Computed values

compound	case	functional	remark	log10(kf/s⁻¹) at 200 °C, per site at unit coverages	log10(kf/s⁻¹) at 300 °C, per site at unit coverages	log10(kf/s⁻¹) at 400 °C, per site at unit coverages
reaction Rh(EtCp)(chd)* + H* → Rh(chd)* + EtCpH* on Rh(211)	EtCpH: 1-ethylcyclopentadiene, chd: 1,3-cyclohexadiene	harmonic transition-state theory on rev-vdW-DF2	this method missed its lab check on barriers; an adsorbate's ring lies on the surface, and has nearly left its metal; the path may rise further; only an estimate, as no saddle converged	-17.3	-11.9	-8.1